{"formula": "Pd3Ti5", "sg": "P4/mmm", "xc": "PBEsol", "remark": "without LO-TO splitting", "ω_max(Γ) [1/cm]": 307}
{"formula": "In4NP3", "sg": "R3m", "case": "+1% biaxial strain in the (0001) plane", "xc": "r2SCAN", "remark": "without LO-TO splitting", "ω_max(Γ) [1/cm]": 503}